{"formula": "diamond cubic Si", "sg": "Fd-3m", "case": "interstitial Y, charge +1, spin 1, about C3v symmetry, nucleus: Si with 4 Si at 2.35 to 2.36 Å, 5.99 Å from the atom with the most spin, mean of 3 alike", "xc": "PBEsol on HSE06 geometries", "remark": "the ground state is unsure", "net spin on the atom (in its Voronoi cell) [electrons]": 0.008}